First-principles data

| crystal | system | method | bond length d(Zn–N) to the ligand's ring donor atom [angstrom] | r(Zn-OH) [angstrom] | min. Zn–water bond length [angstrom] | maximum Zn–O distance to coordinated water [angstrom] |
|---|---|---|---|---|---|---|
| aqueous-phase [Zn(C3H4N2)(OH)(H2O)3]+ | trigonal bipyramidal, singlet, ligand bound by 1 ring N, protonated at ring N; ligand, in any protonation state: pyrazole | B3LYP-D4/C-PCM with no outer waters | 2.027 | 1.907 | 2.114 | 2.292 |